Simulation summary

We ran r²SCAN on monoclinic Pd8Al2Ge [C2/m] and found that its interband ε2 (0.5 eV) is 82, its interband ε2 (0.75 eV) is 49, its interband ε2 (1 eV) is 29, its interband ε2 (1.25 eV) is 23, its interband ε2 (1.5 eV) is 19 and its interband ε2 (2 eV) is 16.
We ran r²SCAN on orthorhombic YRuSn2 [Cmcm] and found that its interband ε2 (3 eV) is 15 and its interband ε2 (5 eV) is 11.
We ran r²SCAN on hexagonal ZrPtSn [P63mc] and found that its interband ε2 (0.5 eV) is 0.22, its interband ε2 (0.75 eV) is 3.6, its interband ε2 (1 eV) is 22, its interband ε2 (1.25 eV) is 23, its interband ε2 (1.5 eV) is 17 and its interband ε2 (2 eV) is 23.
We ran r²SCAN on orthorhombic In4GaSn5 [Cmmm] and found that its interband ε2 (0.5 eV) is 142, its interband ε2 (0.75 eV) is 77, its interband ε2 (1 eV) is 53, its interband ε2 (1.25 eV) is 39, its interband ε2 (1.5 eV) is 32 and its interband ε2 (2 eV) is 23.
When hexagonal Sc2TiZn6 [P6/mmm] is calculated with r²SCAN, the interband ε2 (3 eV) is 8.3 and the interband ε2 (5 eV) is 14.
When Zr4CON2 [P2/m] is calculated with r²SCAN, the interband ε2 (3 eV) is 3.5 and the interband ε2 (5 eV) is 4.6.
We ran r²SCAN on tetragonal Ca3Pd12Bi [P4/mmm] and found that its interband ε2 (3 eV) is 12 and its interband ε2 (5 eV) is 6.4.
We ran r²SCAN on orthorhombic Co2PdPt [Cmmm] and found that its interband ε2 (0.5 eV) is 60, its interband ε2 (0.75 eV) is 43, its interband ε2 (1 eV) is 35, its interband ε2 (1.25 eV) is 34, its interband ε2 (1.5 eV) is 33 and its interband ε2 (2 eV) is 26.
When hexagonal Sc2InC [P63/mmc] is calculated with r²SCAN, the interband ε2 (0.5 eV) is 14, the interband ε2 (0.75 eV) is 26, the interband ε2 (1 eV) is 28, the interband ε2 (1.25 eV) is 17, the interband ε2 (1.5 eV) is 13 and the interband ε2 (2 eV) is 12.
When tetragonal Sc5Ru4Rh [P4/mmm] is calculated with r²SCAN, the interband ε2 (3 eV) is 12 and the interband ε2 (5 eV) is 12.
When orthorhombic Tb2Ni3Si5 [Ibam] is calculated with r²SCAN, the interband ε2 (3 eV) is 15 and the interband ε2 (5 eV) is 11.
We ran r²SCAN on Sr3Mg3Sn8 [Immm] and found that its interband ε2 (3 eV) is 16 and its interband ε2 (5 eV) is 4.3.
We ran r²SCAN on Sc4HfN5 [Immm] and found that its interband ε2 (0.5 eV) is 4.4, its interband ε2 (0.75 eV) is 1.3, its interband ε2 (1 eV) is 0.54, its interband ε2 (1.25 eV) is 0.28, its interband ε2 (1.5 eV) is 0.16 and its interband ε2 (2 eV) is 0.09.
We ran r²SCAN on BaCaZn2Ge2 [P-3m1] and found that its interband ε2 (3 eV) is 9.7 and its interband ε2 (5 eV) is 6.7.
When CaRh6As4 [P-6m2] is calculated with r²SCAN, the interband ε2 (0.5 eV) is 41, the interband ε2 (0.75 eV) is 34, the interband ε2 (1 eV) is 21, the interband ε2 (1.25 eV) is 23, the interband ε2 (1.5 eV) is 20 and the interband ε2 (2 eV) is 20.
We ran r²SCAN on NbCuGeSi [P4/nmm] and found that its interband ε2 (0.5 eV) is 21, its interband ε2 (0.75 eV) is 18, its interband ε2 (1 eV) is 21, its interband ε2 (1.25 eV) is 27, its interband ε2 (1.5 eV) is 20 and its interband ε2 (2 eV) is 31.
When SrZn2Al2 [I4/mmm] is calculated with r²SCAN, the interband ε2 (0.5 eV) is 23, the interband ε2 (0.75 eV) is 19, the interband ε2 (1 eV) is 16, the interband ε2 (1.25 eV) is 15, the interband ε2 (1.5 eV) is 17 and the interband ε2 (2 eV) is 22.
We ran r²SCAN on orthorhombic SrPd4Pt [Cmmm] and found that its interband ε2 (3 eV) is 9.6 and its interband ε2 (5 eV) is 4.3.
We ran r²SCAN on tetragonal SrMgAu2Ga [I-4m2] and found that its interband ε2 (0.5 eV) is 94, its interband ε2 (0.75 eV) is 40, its interband ε2 (1 eV) is 36, its interband ε2 (1.25 eV) is 28, its interband ε2 (1.5 eV) is 21 and its interband ε2 (2 eV) is 10.
We ran r²SCAN on orthorhombic LaRu2AsN [Cmcm] and found that its interband ε2 (3 eV) is 15 and its interband ε2 (5 eV) is 7.5.
When rhombohedral Ti3MoC4 [R-3m] is calculated with r²SCAN, the interband ε2 (3 eV) is 24 and the interband ε2 (5 eV) is 13.
We ran r2SCAN+rVV10 on monoclinic ZrNbSe4 [P2/m] and found that its interband ε2 (0.5 eV) is 3.5, its interband ε2 (0.75 eV) is 7.7, its interband ε2 (1 eV) is 9.8, its interband ε2 (1.25 eV) is 11, its interband ε2 (1.5 eV) is 12 and its interband ε2 (2 eV) is 7.5.
When tetragonal La2Pd3ZnGa4 [P-4m2] is calculated with r²SCAN, the interband ε2 (0.5 eV) is 89, the interband ε2 (0.75 eV) is 43, the interband ε2 (1 eV) is 33, the interband ε2 (1.25 eV) is 23, the interband ε2 (1.5 eV) is 21 and the interband ε2 (2 eV) is 15.
When tetragonal LaTaRu [P4/nmm] is calculated with r²SCAN, the interband ε2 (3 eV) is 20 and the interband ε2 (5 eV) is 10.
When orthorhombic SrAu2As4 [Fddd] is calculated with r2SCAN+rVV10, the interband ε2 (0.5 eV) is 0.00, the interband ε2 (0.75 eV) is 0.99, the interband ε2 (1 eV) is 2.0, the interband ε2 (1.25 eV) is 2.6, the interband ε2 (1.5 eV) is 3.9 and the interband ε2 (2 eV) is 9.9.
When rhombohedral Mg3In [R-3m] is calculated with r²SCAN, the interband ε2 (3 eV) is 5.5 and the interband ε2 (5 eV) is 1.0.
When Y3Se2S [Immm] is calculated with r²SCAN, the interband ε2 (0.5 eV) is 27, the interband ε2 (0.75 eV) is 29, the interband ε2 (1 eV) is 21, the interband ε2 (1.25 eV) is 9.6, the interband ε2 (1.5 eV) is 6.3 and the interband ε2 (2 eV) is 3.1.
When tetragonal Th2Ni4ZnSi3 [P-4m2] is calculated with r²SCAN, the interband ε2 (0.5 eV) is 69, the interband ε2 (0.75 eV) is 54, the interband ε2 (1 eV) is 33, the interband ε2 (1.25 eV) is 24, the interband ε2 (1.5 eV) is 17 and the interband ε2 (2 eV) is 18.
We ran r²SCAN on monoclinic La2V2N5 [C2/m] and found that its interband ε2 (3 eV) is 8.9 and its interband ε2 (5 eV) is 8.5.
When MgPdPt3 [P21/m] is calculated with r²SCAN, the interband ε2 (0.5 eV) is 80, the interband ε2 (0.75 eV) is 58, the interband ε2 (1 eV) is 44, the interband ε2 (1.25 eV) is 44, the interband ε2 (1.5 eV) is 42 and the interband ε2 (2 eV) is 31.
When cubic vanadium metal (V) [Im-3m] is calculated with r²SCAN, the interband ε2 (0.5 eV) is 5.7, the interband ε2 (0.75 eV) is 7.2, the interband ε2 (1 eV) is 8.9, the interband ε2 (1.25 eV) is 8.8, the interband ε2 (1.5 eV) is 9.9 and the interband ε2 (2 eV) is 20.
When MoPd2Zn [P4/mmm] is calculated with r²SCAN, the interband ε2 (0.5 eV) is 96, the interband ε2 (0.75 eV) is 97, the interband ε2 (1 eV) is 52, the interband ε2 (1.25 eV) is 43, the interband ε2 (1.5 eV) is 35 and the interband ε2 (2 eV) is 24.